Computed values

compound; case; method; remark; quadrupole coupling constant C_Q of ¹¹⁵In [MHz]; EFG tensor asymmetry
low-density amorphous InGaZnO4 (4.75 g/cm³); In atom (bonded to 5 O at 2.08 to 2.27 Å), sample 3, generated by quenching, no defect introduced; r2SCAN; "such values missed their lab check, which had only other elements; a learned potential made the glass"; -49; 0.58